Compound; Symmetry; System; Method; Result
Ag2InGaO4; P-6m2; -; MACE-MPA-0 (machine-learned potential); C44 17.89 GPa
CoNiTe2; P-3m1; under 10 GPa pressure; DFT (PBE); softest optical mode frequency at q = 0 (negative if unstable) 116.1 cm⁻¹
BAl2As2Sb; P3m1; -; SCAN; density of states within about 0.2 eV of the Fermi energy 0.078 states/eV per atom
Mg2Cd2SSeTe2; Pmm2; -1% isotropic strain within the (001) plane; PET-OMat-S (machine-learned potential); "ΔE vs. the undeformed cell 0.819 meV/atom; mean biaxial stress (tension positive) -0.432 GPa"